Computed values

Calculations on hexagonal Ca3BAsO3 (space group P6_3/mmc, no. 194) with r2SCAN yield a harmonic average of the effective mass of holes over crystal directions of 0.830 m_e.

With PBEsol, we obtain for rhombohedral MgLu2SiO6 (space group R-3, no. 148) (remark: doubtful) a harmonic average of the effective mass of holes over crystal directions of 2.176 m_e.

Calculations on tetragonal K2MnCl4Br2 (space group I4/mmm, no. 139) with PBEsol (remark: doubtful) yield a harmonic average of the effective mass of holes over crystal directions of 1.175 m_e.

With r2SCAN+D3(BJ)-ATM, we obtain for hexagonal KCaAt3 (space group P6_3/mmc, no. 194) a harmonic average of the effective mass of holes over crystal directions of 0.831 m_e.

With r2SCAN, we obtain for tetragonal CuInSnTe4 (space group I-4, no. 82) a harmonic average of the effective mass of holes over crystal directions of 0.212 m_e.

With r2SCAN, we obtain for orthorhombic Rb4IBr3F4 (space group Amm2, no. 38) a harmonic average of the effective mass of holes over crystal directions of 1.799 m_e, a highest Gamma-point phonon wavenumber of the calculated cell of 280.8 cm^-1 and an alloy formation enthalpy from the I4/mmm parent compounds RbBrF and RbIF of -5.378 meV/atom.

With LDA+U, we obtain for cubic gallium orthotantalate (GaTaO4) (space group F-43m, no. 216) (remark: doubtful) a harmonic average of the effective mass of holes over crystal directions of 3.045 m_e.

Calculations on monoclinic ordered AgAl0.5In0.5O2 (space group C2/m, no. 12) with PBEsol (remark: doubtful: it relaxed to a cell whose proportions differ from the given one's by over 8%) yield a harmonic average of the effective mass of holes over crystal directions of 1.027 m_e, a G_H of 44.46 GPa, a Young's modulus (Voigt–Reuss–Hill average) of 120.7 GPa, a highest Gamma-point phonon wavenumber of the calculated cell of 647.4 cm^-1, an alloy formation enthalpy from the R-3m parent compounds AgAlO2 and AgInO2 of 52.43 meV/atom and a ν_VRH of 0.357.